[r²SCAN] CuS4SbSn (space group Imma), Ti_Sn defect, site fraction 1/4: DOS near E_F (about ±0.4 eV) = 0.234 states/eV per atom